DFT results

## Ti (P6_3/mmc), I1-type BSF on (0001), 2% in-plane biaxial tension (strain)
r2SCAN results
remark: not checked against measurements
planar fault energy: 199 mJ/m²

## ZnO (P63mc), I3 (T2) stacking fault on (0001)
r2SCAN results
remark: not checked against measurements
planar fault energy: 68.1 mJ/m²
unrelaxed fault energy: 68.7 mJ/m²

## BeO (P63mc), I1 stacking fault on (0001), under 2% compressive biaxial strain in the plane
r2SCAN results
remark: not checked against measurements
planar fault energy: 26.2 mJ/m²

## GaSb (F-43m), APB on (110), free-electron density of 10×10²⁰ /cm³
PBEsol on r2SCAN geometries results
remark: not checked against measurements
planar fault energy: 160 mJ/m²

## AlAs (F-43m), ISF lying in the (111) plane, ε_zz = −3% (z ∥ plane normal), enthalpy at the corresponding fixed σ_zz
r2SCAN results
remark: not checked against measurements
planar fault energy: 40.6 mJ/m²

## CdS (P6_3mc), (0001) intrinsic stacking fault with ...ABABCACA... stacking
r2SCAN results
planar fault energy: 12.2 mJ/m²
unrelaxed fault energy: 12.3 mJ/m²

## TiAl (P4/mmm), (111) coherent twin boundary, 2% biaxial compressive strain in the plane
PBEsol on r2SCAN geometries results
remark: not checked against measurements
planar fault energy: 82.3 mJ/m²

## InN (P6_3mc), I1-type BSF on (0001), free-electron density of 10×10²⁰ /cm³
PBEsol on r2SCAN geometries results
remark: not checked against measurements
planar fault energy: 28.5 mJ/m²

## Os (P63/mmc), I1 stacking fault on (0001), under 2% tensile biaxial strain in the plane
RPBE on r2SCAN geometries results
remark: not checked against measurements
planar fault energy: 423 mJ/m²

## GaP (F-43m), hexagonal stacking band of 4 layers on (111), upper and lower faces combined
r2SCAN results
remark: not checked against measurements
planar fault energy: 97.8 mJ/m²
unrelaxed fault energy: 102 mJ/m²

## AlN (P63mc), I2 stacking fault on (0001), under 3% tensile strain along the plane's normal, counting the work against that constant stress
PBEsol on r2SCAN geometries results
remark: not checked against measurements
planar fault energy: 130 mJ/m²

## Pt (Fm-3m), extrinsic stacking fault (ESF) on (111)
PBEsol on r2SCAN geometries results
remark: not checked against measurements
planar fault energy: 322 mJ/m²

## I2 stacking fault on (0001) in a random wurtzite Al0.917Sc0.083N alloy, no segregation
PBEsol on r2SCAN geometries results
remark: the same calculation in r2SCAN missed its lab check
specific fault energy: 256 mJ/m²

## ZnS (F-43m), twin lamella three spacings thick on (111), both faces together
r2SCAN results
remark: not checked against measurements
planar fault energy: 11.7 mJ/m²
unrelaxed fault energy: 12.1 mJ/m²

## InP (F-43m), ISF lying in the (111) plane, free-electron density of 2×10²⁰ /cm³
LDA on r2SCAN geometries results
remark: not checked against measurements
planar fault energy: 24.0 mJ/m²

## C (Fd-3m), (111) coherent twin boundary, 2% biaxial compressive strain in the plane
LDA on r2SCAN geometries results
remark: not checked against measurements
planar fault energy: 45.1 mJ/m²

## Rh (Fm-3m), ISF lying in the (111) plane
PBEsol on r2SCAN geometries results
planar fault energy: 224 mJ/m²

## InAs (P6_3mc), (0001) intrinsic stacking fault with ...ABABCACA... stacking
LDA on r2SCAN geometries results
planar fault energy: -35.7 mJ/m²

## BN (F-43m), ISF lying in the (111) plane, p = 10×10²⁰ cm⁻³
HSE06 on r2SCAN geometries results
remark: not checked against measurements; the cell has little or no gap
planar fault energy: 203 mJ/m²

## Hf (P6_3/mmc), (0001) intrinsic stacking fault with ...ABABCACA... stacking, ε_zz = −3% (z ∥ plane normal), enthalpy at the corresponding fixed σ_zz
RPBE on r2SCAN geometries results
remark: not checked against measurements
planar fault energy: 351 mJ/m²

## ZnTe (F-43m), ISF lying in the (111) plane, 2% in-plane biaxial tension (strain)
HSE06 on r2SCAN geometries results
remark: not checked against measurements
planar fault energy: 23.5 mJ/m²

## BeTe (F-43m), APB on (110)
HSE06 on r2SCAN geometries results
remark: not checked against measurements
planar fault energy: 1918 mJ/m²

## Pd (Fm-3m), intrinsic stacking fault on (111)
r2SCAN results
planar fault energy: 161 mJ/m²
unrelaxed fault energy: 167 mJ/m²

## Ni3Ga (Pm-3m), APB on (001), one half-crystal displaced by 1/2[110] relative to the other
RPBE on r2SCAN geometries results
remark: the same calculation in r2SCAN missed its lab check
planar fault energy: -26.1 mJ/m²

## SiC (P6_3mc), (0001) stacking fault (3,3), 4H polytype, stacking in Zhdanov notation, counted towards the silicon face
r2SCAN results
remark: not checked against measurements
planar fault energy: -3.6 mJ/m²

## Nb (Im-3m), (112) coherent twin boundary, after in-plane translation away from the ideal configuration, under 2% in-plane biaxial compression
RPBE on r2SCAN geometries results
remark: not checked against measurements
planar fault energy: 248 mJ/m²

## Pt3Ti (Pm-3m), APB on (001), one half-crystal displaced by 1/2[110] relative to the other
r2SCAN results
remark: this method missed its lab check
planar fault energy: -24.1 mJ/m²

## ZnSe (F-43m), extrinsic stacking fault (ESF) on (111)
LDA on r2SCAN geometries results
remark: not checked against measurements
planar fault energy: 22.2 mJ/m²

## Mg (P63/mmc), extrinsic stacking fault on (0001)
r2SCAN results
remark: not checked against measurements
planar fault energy: 79.4 mJ/m²
unrelaxed fault energy: 79.5 mJ/m²

## Re (P6_3/mmc), I1-type BSF on (0001), ε_⊥ = +3% (tension positive), energies as enthalpies at the resulting constant normal stress
RPBE on r2SCAN geometries results
remark: not checked against measurements
planar fault energy: 53.5 mJ/m²

## GaN (P63mc), inversion domain boundary of the type IDB* on (10-10)
r2SCAN results
remark: not checked against measurements
planar fault energy: 323 mJ/m²

## MoSi2 (I4/mmm), stacking fault with (110) as the fault plane, one half-crystal displaced by 1/4[1-11] relative to the other
LDA on r2SCAN geometries results
remark: the same calculation in r2SCAN missed its lab check
planar fault energy: 293 mJ/m²